{"compound": "ferroelectric o-phase (Pca21) HfO₂ (001) layer between two grounded W (110) contacts", "system": "8 cation planes thick, bcc W strained to fit the film, abrupt single-domain model, polarization counted from cubic fluorite, with 1 O added for each outermost cation at its top interface, polarized toward the top interface, at the interface that the polarization points away from", "method": "r2SCAN+rVV10", "remark": "not checked against measurements", "areal density of contacts from the film's O to the electrode's W [per nm²]": 19.1, "shortest length of contacts from the film's O to the electrode's W [Å]": 2.06, "mean length of contacts from the film's O to the electrode's W [Å]": 2.18, "areal density of contacts from the film's Hf to the electrode's W [per nm²]": 29.3, "shortest length of contacts from the film's Hf to the electrode's W [Å]": 2.92, "mean length of contacts from the film's Hf to the electrode's W [Å]": 3.45}